When an O atom (bonded to 2 Ga and 1 Zn; 3.36 Å from the defect) at interstitial H (charge -1; as a hydroxyl; nearest metals Ga at 2.3 Å, Zn at 2.4 Å, In at 2.6 Å, Zn at 2.9 Å and In at 3.0 Å) in amorphous InGaZnO4 of low density (4.75 g/cm³) is calculated with LAK on r2SCAN geometries (remark: such values missed their lab check; a learned potential made the glass; metals trap two of the electrons, and in HSE06 such forms are almost never as stable as charge +1), the ¹⁷O quadrupole coupling C_Q (eQV_zz/h) is 4.07 MHz.